First-principles data

Compound; Symmetry; Functional; Result
orthorhombic In2CuSc (132) surface; Cmcm; r2SCAN+rVV10; surface energy γ 1.13 J/m^2
tetragonal Mg2LaSi2; P4/mmm; DFT-r2SCAN; "modulus of rigidity 54 GPa; E-modulus 128 GPa"
trigonal Nb3SBr7; P3m1; HSE06 with spin-orbit coupling; "Eg,dir − Eg (HSE06+SOC) 0.00 eV; decrease in the HSE06 bandgap on including SOC 0.00 eV"
cubic AgMgSb (100) surface; F-43m; DFT-r2SCAN; vacuum work function 4.12 eV